{"compound": "LaGa3Al", "space_group": "I4mm", "system": "(100) surface, 4.5 Å film", "method": "PET-OMAD-S (machine-learned potential)", "surface formation energy [J m⁻²]": 0.66}
{"compound": "Ge1 O4 Ti1", "space_group": "I4_1/a, no. 88", "method": "LDA", "calculated band gap [eV]": 2.72}
{"compound": "As2 Ba1 Ru1 Ta1", "space_group": "I-4m2, no. 119", "method": "r2SCAN", "near-Fermi-level density of states (DOS, window half-width ≈ 0.4 eV) [states/eV per atom]": 0.476}
{"compound": "As1 Ga4 N3", "space_group": "Pmn2_1, no. 31", "system": "neutral vacant gallium site (site 1 of 4), 32-atom cell, from the pure elements", "method": "PET-MAD-S 1.6 (machine-learned potential)", "formation energy [eV]": 5.20}
{"compound": "In1 Pt1 Zr1 (110)", "space_group": "F-43m, no. 216", "system": "6.7 Å film", "method": "SG4", "calculated band gap [eV]": 0.00}
{"compound": "Ca1 Pd4 Sn2 (101)", "space_group": "I4/mcm, no. 140", "system": "8.7 Å film", "method": "optPBE-vdW", "near-Fermi-level density of states (DOS, window half-width ≈ 0.2 eV) [states/eV per atom]": 0.451}
{"compound": "In5AlAs6", "space_group": "P3m1", "method": "HSE06+D3(BJ)", "calculated max. energy gap near E_F [eV]": 0.665, "calculated energy separation between the highest filled and lowest empty states [eV]": 0.665}
{"compound": "Cd5 Hg1 Se6", "space_group": "P31m, no. 157", "method": "PBEsol", "mean atomic volume [A^3/atom]": 28.4}
{"compound": "Al1 As2 Zr6 (10-10)", "space_group": "P-62m, no. 189", "system": "6.3 Å film", "method": "r2SCAN+D3(BJ)", "near-Fermi-level density of states (DOS, window half-width ≈ 0.2 eV) [states/eV per atom]": 1.308}
{"compound": "Al2 Au4 Cu1 Mg1", "space_group": "R-3m, no. 166", "method": "PBEsol", "ΔE_f [eV/atom]": -0.39}
{"compound": "Al2 Ga4 N3 P3", "space_group": "P2, no. 3", "system": "silicon dopant on an aluminum site (site 1 of 2), 1 in 8", "method": "PBEsol", "substitutional energy [eV]": 0.62}
{"compound": "Co3 Ga1 Hf3", "space_group": "Cmcm, no. 63", "system": "neutral hafnium on the gallium site, 42-atom cell, from the pure elements", "method": "HSE06", "remark": "doubtful: it includes the strain energy of another functional's geometry", "formation energy [eV]": 1.37}
{"compound": "Hg1 Yb1", "space_group": "Pm-3m, no. 221", "system": "neutral native mercury interstitial, 32-atom cell", "method": "HSE06", "remark": "doubtful", "near-Fermi-level density of states (DOS, window half-width ≈ 0.4 eV) [states/eV per atom]": 0.422}
{"compound": "beta′-Mg9Si5", "method": "PBEsol", "ΔE_f [eV/atom]": -0.13}
{"compound": "Cl4 Mg1 Tl2", "space_group": "C2/m, no. 12", "method": "PBEsol", "electron effective mass [m₀]": 0.80}
{"compound": "Bi3 S2 Sb1 Se4", "space_group": "Pm, no. 6", "method": "HSE06+D3(BJ)", "ΔE_f [eV/atom]": -0.41}
{"compound": "Co1 Sc5 (100)", "space_group": "C2/m, no. 12", "system": "10.1 Å film", "method": "MACE-MPA-0 (machine-learned potential)", "surface formation energy [J m⁻²]": 0.86}
{"compound": "Sn1 Te2 Zn1", "system": "sheet", "method": "r2SCAN", "lattice parameter along the a axis [Å]": 4.293, "out-of-plane distance between the outermost atoms [Å]": 5.058}
{"compound": "HfO2", "space_group": "Pbcn", "system": "(001) surface, 10.4 Å film", "method": "HSEsol+SOC", "E_vac − E_VBM [eV]": 7.64}
{"compound": "phi-AgIn2", "space_group": "I4/mcm", "system": "Ca substituting for In, 1 in 16", "method": "MS-PBEl", "remark": "doubtful: it includes the strain energy of another functional's geometry", "substitutional energy [eV]": -1.16}
{"compound": "2H-CuAlO2", "method": "PBEsol+DMFT", "largest lasting magnetic moment of any d shell in the paramagnetic regime [Bohr magnetons]": 0.000, "maximum equal-time d-shell moment [Bohr magnetons]": 0.365}
{"compound": "As1 Mn1 S4", "system": "germanium dopant on an arsenic site in a sheet, 1 in 6", "method": "HISS", "work function φ [eV]": 5.82}
{"compound": "ScPb2BiO6", "space_group": "P21/c", "method": "HSE06", "ΔE_f [eV/atom]": -1.58}
{"compound": "Ga1 Pd3 Pt12", "space_group": "P4/mmm, no. 123", "system": "neutral palladium on the platinum site (site 3 of 5), 32-atom cell, from the pure elements", "method": "PBEsol", "formation energy [eV]": -0.02}
{"compound": "In1 Ni1 Rh1 Zr1", "space_group": "F-43m, no. 216", "system": "neutral vacant zirconium site, 32-atom cell, from the pure elements", "method": "PBEsol", "remark": "doubtful", "formation energy [eV]": 3.46}
{"compound": "Pt2S3Se", "space_group": "Cm", "system": "sheet, 2 layers", "method": "r2SCAN+D3(BJ)", "cleavage energy E_cl [J m⁻²]": 0.47}
{"compound": "As1 S1 Th1 (101)", "space_group": "P4/nmm, no. 129", "system": "3.6 Å film", "method": "r2SCAN+D4", "calculated band gap [eV]": 0.00}
{"compound": "Al6 Fe5 Ni1", "space_group": "Cmmm, no. 65", "method": "PBEsol", "remark": "without LO-TO splitting", "maximum zone-center phonon frequency (no LO-TO splitting) [cm-1]": 394}
{"compound": "Cu2 Ga1 Pd1 Sc4", "space_group": "R-3m, no. 166", "system": "neutral gallium on the scandium site (8-fold site), 32-atom cell", "method": "r2SCAN", "average outward relaxation of the first-neighbor shell around the defect [Å]": -0.071, "largest displacement magnitude among host-lattice atoms [Å]": 0.303}
{"compound": "Ba1 Ca1 Ge1 (100)", "space_group": "Pnma, no. 62", "system": "17.0 Å film", "method": "LDA", "remark": "doubtful", "work function φ [eV]": 3.74}
{"compound": "Hf1 S7 Se1 Sn3", "space_group": "Cm, no. 8", "system": "antimony dopant on a sulfur site (site 5 of 7), 1 in 14", "method": "rVV10", "remark": "doubtful: it relaxed to a cell whose proportions differ from the given one's by over 8%", "substitutional energy [eV]": 1.20}
{"compound": "Co1 Ga6 Ni2 (10-10)", "space_group": "P-3m1, no. 164", "system": "10.4 Å film", "method": "HSE06", "remark": "doubtful: it includes the strain energy of another functional's geometry", "surface formation energy [J m⁻²]": 1.47}